Calculations on an O atom (of a hydroxyl; neighbours In at 2.12 Å (which has 6 O), In at 2.12 Å (6 O); H at 0.963 Å; 0.96 Å from the defect) at an O vacancy holding two H (charge +2; as one H on metal and a hydroxyl; the missing O was bonded to 2 Ga and 1 Zn; nearest metals Ga at 1.8 Å, Ga at 1.9 Å, Zn at 2.5 Å, Zn at 3.9 Å and Ga at 3.9 Å) in glassy InGaZnO4 with HSE06 on r2SCAN geometries (remark: such values missed their lab check; a learned potential made the glass; the sign means little, as η is near 1) yield a C_Q(¹⁷O) of -7.41 MHz and an electric-field-gradient (EFG) asymmetry η of 0.94.